Simulation summary

We ran PBEsol on the band of the O-H stretch of hydrogen-bonded OH bonded to Si (the higher in wavenumber of 2 such; one mode per cell) at the reacting site before the step O-Ru(C5H5)(CO)2* + H2O → O-Ru(OH)(CO)2* + CpH (earlier: RuCpEt(CO)2 binds at O-H and loses Et as C2H6) on α-cristobalite SiO2(101) with 4.9 single silanols per nm² (1.6 nm² cell) (remark: such values missed their lab check in r2SCAN+rVV10) and found that its harmonic vibrational frequency is 3390 cm^-1.